First-principles data

At the rev-vdW-DF2 level, Al(N(CH3)2)2(Me-amd) adsorbed on Al/Co-terminated CoAl(110) (Me-amd: N,N'-dimethylacetamidinate) shows a shortest bond from adsorbate Al to surface Co of 2.37 Å, a shortest bond from adsorbate Al to surface Al of 2.77 Å, a shortest bond from adsorbate N to surface Al of 2.07 Å, a shortest bond from adsorbate N to surface Co of 2.00 Å, a longest Al-N bond length within the adsorbate of 2.10 Å and a longest C-N bond length within the adsorbate of 1.48 Å.
At the r2SCAN+rVV10 level, the band of the scissor of GeH2 bonded to Ge (mixed with the scissor of GeH2 bonded to Ge and Si; one mode per cell) at the reacting site after the step Ge2H6(g) → Ge2H5* + H* (at neighbouring atoms of two dimers in one row (bare Si and bare Si)) on clean 2×1-reconstructed Si(001) surface (cell area 2.4 nm²) (remark: not checked against measurements; this method's intensities are noisy on Si and Ge, and weak ones by twofold or more; the product may have lower forms) shows an infrared intensity (per cell, field normal to the surface) of 4.6 km/mol.
At the B2GP-PLYP-D3(BJ)//ωB97X-D3(BJ) level, the reaction AlCl2(OCH2CF3)(g) → AlCl(OCH2CF3)(g) + Cl(g) (remark: not checked against measurements) shows a bond dissociation energy at 0 K of 5.02 eV.
At the BEEF-vdW on rescaled rev-vdW-DF2 geometries level, substitutional Zr at a site 4.2 Å below the Ru(0001) surface (remark: the same calculation in rev-vdW-DF2 missed its lab check on pure metals) shows a substitution energy (Zr taken from solid Zr, Ru returned to solid Ru) of -0.33 eV.
According to DLPNO-CCSD(T)/CBS//B3LYP-D4 plus ωB97M-V/SMD solvation with no outer waters and a literature proton hydration energy, the acid dissociation [NbOCl2(OH)2(H2O)]⁻ ⇌ [NbOCl2(OH)3]²⁻ + H⁺ in aqueous solution (remark: the same calculation in ωB97M-V/SMD missed its lab check; the method's mean absolute error on like measurements is 4.4 log units) has a pKa at 25 °C of 8.6.
At the r2SCAN+rVV10//rev-vdW-DF2 level, conversion of surface-bound cyclo[CCHCH(O)CHCHCH] to cyclo[CCH(O)CHCCHCH] by O adatoms, with OH* as co-product, on W(110) (remark: the same calculation in rev-vdW-DF2 missed its lab check) shows an activation barrier from the separately adsorbed reactants of 2.20 eV.
At the r2SCAN-D4//ωB97X-D3(BJ) level, the formation of the Al(OH)2⁺/OH⁻ ion pair in electron collisions with free Al(OH)3 molecules (remark: not checked against measurements; a structure keeps a stray imaginary mode) shows a thermochemical threshold energy at 0 K of 11.09 eV.
According to RPBE, Co (space group P63/mmc) (under a constant hydrostatic tension of 2 GPa, in tension along [2-1-10], other stresses relaxed, stress and strain counted from the hydrostatic state) has a true tensile stress (at 10% tensile strain) of 7.27 GPa.
At the rev-vdW-DF2 level, one Fe atom on free-standing monolayer 1H-NbS2 with one S vacancy in the upper face (remark: the same calculation in r2SCAN+rVV10 missed its lab check) shows a binding energy (at its deepest site, against the free atom, positive if bound) of 4.34 eV, an energy relative to the free atom (at the transition state for passing through) of -2.61 eV, an energy relative to bulk Fe (at its deepest site) of 0.69 eV, an energy relative to bulk Fe (at the transition state for passing through) of 2.42 eV, an energy relative to an adatom on the pristine sheet (at its deepest site) of 0.36 eV and an energy relative to an adatom on the pristine sheet (at the transition state for passing through) of 2.10 eV.
According to HSE06 on r2SCAN+rVV10 geometries, anatase (TiO2)_8 containing 2 substitutional Sn at Ti positions (stress-free C2/m structure, one SQS configuration) (remark: not checked against measurements) has a calculated band gap of 3.8 eV.
According to ωB97M-V//ωB97X-D3(BJ), gaseous ReI3 (name: rhenium triiodide) (remark: not checked against measurements) has a vertical ionization energy of 8.16 eV, an adiabatic ionization energy of 7.84 eV and an adiabatic electron affinity of 3.05 eV.
At the B2GP-PLYP-D3(BJ)//ωB97X-D3(BJ) level, the gas-phase dissociative electron attachment e⁻ + Te(SH)2 → Te(SH) + SH⁻ (remark: not checked against measurements) shows a thermochemical threshold energy at 0 K of -0.04 eV.
At the LDA on r2SCAN+rVV10 geometries level, tantalum substituting for gallium at the 180-degree domain wall on (21-30) in wurtzite GaN (IDB*-type boundary kinked every 2½ cells, advancing by displacement of its kinks, defect in the +2 charge state, 87 Å² of wall per defect) (remark: not checked against measurements; uncorrected for its images' field, which can attract the wall) shows a binding energy to the wall (positive if they attract) of 0.203 eV and a size of its energy difference between the two domains of 0.000 eV.
At the one-shot HSE06 on r2SCAN+rVV10 orbitals and geometries level, a free-standing (100) film of 8 cation layers cut from tetragonal (P42/nmc) HfO2 (indexed on a 3.6 × 3.6 × 5.2 Å cell, with 1 HF taken up on each face per 37 Å² cell) (remark: not checked against measurements; it may have no barrier to the lower form; sensitive to the arrangement of H; only metastable; the k-mesh can miss a band edge) shows an ionisation energy (mean of both faces) of 8.30 eV, an electron affinity (mean of both faces) of 2.21 eV and a calculated band gap (counting any surface states) of 6.1 eV.
At the harmonic transition-state theory on RPBE//rev-vdW-DF2 level, the reaction RhCl(CO)2* → RhCl(CO)* + CO* on Si-terminated MnP-type RhSi(011) (axes b < a < c) (remark: it probably has a faster way to split; DFT didn't follow the whole path) shows a log10 of the forward rate constant in s⁻¹ (200 °C) of 12.0, a log10 of the forward rate constant in s⁻¹ (300 °C) of 12.2, a log10 of the forward rate constant in s⁻¹ (400 °C) of 12.4, a log10 of the backward rate constant in s⁻¹ (300 °C, per site at unit coverages) of 12.5 and a log10 of the reaction probability per collision from the gas (300 °C) of 0.0.
According to rev-vdW-DF2//r2SCAN+rVV10, bis(ethylcyclopentadienyl)ruthenium adsorbed on a full inhibitor layer of isopropanol (bound by iPrOH → C3H7O* + ½ H2; 5.0 per nm²) on pristine (100) surface of TiN (1.78 nm² supercell) (remark: not checked against measurements; its electronic state is in doubt) has a molecular adsorption energy (negative if bound) of -0.51 eV.
According to r2SCAN+rVV10, Pca2₁ Hf0.5Zr0.5O2 with Al on 6.25% and Ta on 6.25% of the cation sites (fully relaxed Hf14Zr14Al2Ta2O64 supercell, one special quasi-random structure) has an effective coordination number of Ta of 6.5, a mean bond length of Ta of 2.035 Å, an effective coordination number of O of 3.3 and a mean bond length of O of 2.111 Å.
At the DFT-r2SCAN level, a Zn atom (bonded to 4 O; to 5 O without the defect; 2.81 Å from the defect) at interstitial H (charge -1; as H on metal; nearest metals Ga at 1.7 Å, In at 2.1 Å, In at 2.4 Å, Zn at 2.8 Å and In at 3.0 Å) in amorphous In-Ga-Zn oxide (In:Ga:Zn = 1:2:1) (remark: not checked against measurements; a learned potential made the glass; usually not the lowest form at this charge; includes a lasting rearrangement of the glass; without the cell's charged background, about 0.2 eV higher per unit of positive charge; with the core hole its sign may differ) shows an initial-state Zn 1s binding-energy shift (relative to its element's mean in the defect-free film) of 0.19 eV and an initial-state Zn 1s binding-energy shift (relative to the same atom without the defect) of 0.33 eV.
At the r2SCAN+rVV10 level, wurtzite GaN with Zn on 16.7% of the cation sites and Zr on 16.7% of the cation sites (stress-free, one quasi-random Ga32Zn8Zr8N48 cell) (remark: not checked against measurements) shows a static permittivity perpendicular to c (at fixed strain) of 11.31 and a static permittivity along c (at fixed strain) of 14.94.
At the ωB97M-V without VV10//ωB97X-D3(BJ) level, gaseous InMe(SH) (name: methyl(sulfanyl)indium) shows a dipole moment of 2.10 D.
At the r2SCAN + T-matrix and Boltzmann transport level, Ti_{In} in c-In2O3 (1 × 10²⁰ cm⁻³ defects in the +1 charge state on C2 indium sites, excluding phonon scattering by free carriers) (remark: this method missed its lab check on dopants that give free carriers; the defect's scattering is probably a little low) shows a reduction of the lattice thermal conductivity at 300 K of 5.9 % and an added thermal resistivity at 300 K of 4.7 m K/kW.
At the DFT-r2SCAN level, an In atom (neighbours O at 2.12, 2.15, 2.17, 2.20 and 2.24 Å; nearest metal Ga at 2.96 Å; 2.19 Å from the defect) at an O vacancy (charge +1; the missing O was bonded to 2 In and 2 Zn; nearest metals Zn at 1.8 Å, Zn at 1.9 Å, In at 2.2 Å, In at 2.6 Å and Ga at 3.3 Å) in amorphous In-Ga-Zn-O (In:Ga:Zn = 2:1:2) (remark: a learned potential made the glass; it may ionize in a larger cell; this form is never the stable one in HSE06) shows a net s spin on the atom (in its PAW sphere) of 0.009 electrons, a net p spin on the atom (in its PAW sphere) of 0.010 electrons and a net d spin on the atom (in its PAW sphere) of 0.006 electrons.
According to r2SCAN on r2SCAN+rVV10 geometries, an N atom (in C2H6N; bonded to 2 C, and to In of the surface) of the adsorbed product of the step Hf(NMe2)4 → Hf(NMe2)3* + NMe2* on bare, unpassivated (110) InP (at a coverage of 0.68/nm²) (remark: the product may have lower forms) has a Bader charge of N (ground state) of -1.24 e, a Bader charge of N (with the core hole, counting its charge) of -1.18 e and an adsorbate's gain of Bader electrons with the core hole (which overstates the charge transfer) of 0.32.
According to DFT-r2SCAN, an In atom (bonded to 6 O; 3.47 Å from the defect) at interstitial H (charge +1; as a hydroxyl; nearest metals Ga at 2.3 Å, Ga at 2.5 Å, Ga at 2.6 Å, In at 2.7 Å and In at 3.5 Å) in amorphous In-Ga-Zn-O (In:Ga:Zn = 2:2:1) (remark: such values missed their lab check, which had only other elements; a learned potential made the glass; includes a lasting rearrangement of the glass) has a quadrupole coupling C_Q of ¹¹⁵In of -201 MHz and a field-gradient asymmetry η of 0.53.
At the CCSD(T)//ωB97X-D3(BJ) level, gaseous Pt(CO)2(OH2) (name: aquadicarbonylplatinum) (remark: not checked against measurements; a structure keeps a stray imaginary mode) shows an adiabatic ionization energy of 7.93 eV.
According to DFT-r2SCAN, S_{i} in AlNi (space group Pm-3m) has a relaxation volume (216-site supercell) of 24.7 Å³ and a distance from the defect atom to the nearest Ni atom of 2.08 Å.
At the DFT (LDA) level, tetragonal (P42/nmc) Hf0.5Zr0.5O2 with La on 6.25% of the cation sites and Ta on 6.25% of the cation sites (clamped to the polar phase's (001) plane at -2% biaxial strain, in its own lowest orientation, one quasi-random Hf14Zr14La2Ta2O64 cell) (remark: not checked against measurements) shows a mean optical permittivity of 5.42.
At the scalar-relativistic r2SCAN level, the Mn–Br pair (neutral atoms, isolated) (lowest-energy state found, zero impact parameter, as a function of c.m. collision energy) (remark: not checked against measurements) shows a distance of closest approach (at 1000 eV) of 0.560 Å and a distance of closest approach (at 3000 eV) of 0.3899 Å.
According to DFT-r2SCAN, P occupying a Ni site at the coincidence-site-lattice Σ5 (210)[001] symmetric tilt boundary in fluorite NiSi2 (ground-state solute position, one solute per 1.30 nm² of boundary) (remark: a lower, rearranged form isn't counted) has a shortest P-Ni distance from the solute of 2.28 Å, a shortest P-Si distance from the solute of 2.31 Å, a Bader charge of the P solute of -0.81 e and a Voronoi volume of the P solute of 14.1 Å³.
According to r2SCAN+rVV10, monoclinic (P21/c) ZrO2 with Lu on 6.25% of the cation sites and compensating vacancies on 1.56% of the O sites (clamped to the polar phase's (111) plane at +2% biaxial strain, in its own lowest orientation, one quasi-random Zr30Lu2O63 cell) has a mean Bader charge of Lu of 2.20 e, a mean Bader charge of Zr of 2.68 e and a mean Bader charge of O of -1.34 e.
At the transition-state theory with Eckart tunneling on ωB97M-V//ωB97X-D3(BJ) level, the gas-phase reaction Ru(tmm)(CO)2 + Si(OOH)(OSiH3)3 → RuH(OOSi(OSiH3)3)(tmm)(CO)2 (second reactant: a molecular model of a hydroperoxide; surface modeled: silica; tmm: trimethylenemethane) (remark: not checked against measurements; the pair has a much lower bound form, so the molecule may stay on the site instead) shows a log10 of the reaction probability per collision (100 °C, high-pressure limit) of -14.7, a log10 of the reaction probability per collision (200 °C, high-pressure limit) of -13.3, a log10 of the reaction probability per collision (300 °C, high-pressure limit) of -12.3 and a log10 of the reaction probability per collision (400 °C, high-pressure limit) of -11.6.
At the PBE0-D3(BJ)/SMD//B3LYP-D4 with no outer waters level, the aqueous conversion of [Co(NH3)6]²⁺ (octahedral, quartet) to [Co(NH3)6]²⁺ (octahedral, doublet) (remark: not checked against measurements) shows a standard Gibbs energy change at 25 °C of 50.9 kJ/mol.